Simulation summary

r2SCAN+rVV10 predicts that Ba8As3P2 (P2/m) has a mean Ba Bader volume of 34.4 Å3, a mean As Bader volume of 48.4 Å3 and a mean P Bader volume of 49.0 Å3. r2SCAN meta-GGA predicts that Al3La2MgPt2 (Cm) has a mean La Bader volume of 24.1 Å3, a mean Mg Bader volume of 8.7 Å3, a mean Pt Bader volume of 37.1 Å3 and a mean Al Bader volume of 14.4 Å3. r2SCAN meta-GGA gives Sr2LaMg (P4mm) a mean Sr Bader volume of 37.7 Å3, a mean La Bader volume of 51.2 Å3 and a mean Mg Bader volume of 46.1 Å3. r2SCAN+rVV10 predicts that Cd2Cl7KRb2 (I4/mmm) has a mean Rb Bader volume of 29.1 Å3, a mean K Bader volume of 23.7 Å3, a mean Cd Bader volume of 15.1 Å3 and a mean Cl Bader volume of 32.8 Å3. r2SCAN meta-GGA predicts that La5Mg4Zn (P4/mmm) has a mean La Bader volume of 31.3 Å3, a mean Mg Bader volume of 29.7 Å3 and a mean Zn Bader volume of 29.3 Å3. r2SCAN meta-GGA predicts that Al3Ge9La8 (C2/m) has a mean La Bader volume of 24.0 Å3, a mean Al Bader volume of 19.3 Å3 and a mean Ge Bader volume of 27.3 Å3. r2SCAN meta-GGA gives Y2AuZn5 (Cmcm) a mean Y Bader volume of 16.2 Å3, a mean Au Bader volume of 30.4 Å3 and a mean Zn Bader volume of 17.5 Å3. r2SCAN meta-GGA predicts that Ba3GaPd3 (C2/m) has a mean Ba Bader volume of 30.2 Å3, a mean Pd Bader volume of 31.5 Å3 and a mean Ga Bader volume of 20.5 Å3. r2SCAN+rVV10 gives AgBiSe2 (I41/amd) a mean Ag Bader volume of 20.1 Å3, a mean Bi Bader volume of 23.1 Å3 and a mean Se Bader volume of 27.5 Å3. r2SCAN meta-GGA gives In4MgPd2Y (Amm2) a mean Y Bader volume of 16.9 Å3, a mean Mg Bader volume of 8.0 Å3, a mean Pd Bader volume of 24.7 Å3 and a mean In Bader volume of 24.4 Å3. r2SCAN meta-GGA gives FeLa4Zn (C2/c) a mean La Bader volume of 30.4 Å3, a mean Fe Bader volume of 23.6 Å3 and a mean Zn Bader volume of 33.7 Å3. r2SCAN meta-GGA predicts that B6Ir8Sr3 (Fmmm) has a mean Sr Bader volume of 15.8 Å3, a mean Ir Bader volume of 18.4 Å3 and a mean B Bader volume of 7.7 Å3. r2SCAN meta-GGA gives HfPd14Zn (P4/mmm) a mean Hf Bader volume of 11.9 Å3, a mean Pd Bader volume of 15.6 Å3 and a mean Zn Bader volume of 11.3 Å3. r2SCAN meta-GGA predicts that Mg2AsPO7 (Cm) has a mean Mg Bader volume of 4.9 Å3, a mean As Bader volume of 6.8 Å3, a mean P Bader volume of 2.7 Å3 and a mean O Bader volume of 14.8 Å3. r2SCAN+rVV10 gives C10H10N2O2S (Cc) a mean C Bader volume of 9.5 Å3, a mean H Bader volume of 6.0 Å3, a mean O Bader volume of 16.9 Å3, a mean N Bader volume of 15.4 Å3 and a mean S Bader volume of 24.8 Å3. r2SCAN meta-GGA gives Mg2MoN4Sr (Pmn2_1) a mean Sr Bader volume of 17.7 Å3, a mean Mg Bader volume of 5.6 Å3, a mean Mo Bader volume of 11.8 Å3 and a mean N Bader volume of 19.1 Å3.